Computed values

With PBEsol, we obtain for the band of the bend of OH bonded to Hf and Si (one mode per cell) at the reacting site after the step O-H* + HfCl4 → O-HfCl3* + HCl on α-quartz SiO₂(0001) with 9.7 geminal SiOH/nm² (simulation cell of 1.4 nm²) (remark: not checked against measurements; the product may have lower forms) an IR band intensity per simulation cell (electric field along the surface normal) of 42 km/mol.

Calculations on the band of the antisymmetric deformation of GeH3 bonded to Ge (2 modes per cell) at the reacting site after the step GeH4(g) → GeH3* + H* (at neighbouring atoms of two dimers in one row (bare Si and bare Ge)) on pristine Si(001)(2×1) (simulation cell of 2.4 nm²) with PBEsol (remark: not checked against measurements; the product may have lower forms) yield an IR band intensity per simulation cell (electric field along the surface normal) of 0.3 km/mol.

Calculations on the band of the twist of NH2 bonded to Hf and Si (the lower in wavenumber of 2 such; one mode per cell) at the reacting site after the step N-HfCl(NH2)2* + NH3 → N-Hf(NH2)3* + HCl (earlier: HfCl4 binds at N-H and loses Cl as HCl, then NH3 replaces the grafted group's Cl with NH2, releasing HCl (twice)) on NH₂/NH-terminated β-Si₃N₄(0001) (6.0 NH₂ nm⁻², 6.0 NH nm⁻²) (simulation cell of 1.5 nm²) with r2SCAN+rVV10 (remark: not checked against measurements; the product may have lower forms) yield an IR band intensity per simulation cell (electric field along the surface normal) of 0.5 km/mol.

With r2SCAN+rVV10, we obtain for the band of the antisymmetric deformation of CH3 bonded to two Ru (mixed with the umbrella of CH3 bonded to two Ru; the higher in wavenumber of 2 such; one mode per cell) at the reacting site after the step AlMe3 → AlMe2* + Me* on bare Ru(0001) (1.0 nm² cell) (remark: not checked against measurements; the product may have lower forms) an IR band intensity per simulation cell (electric field along the surface normal) of 0.1 km/mol.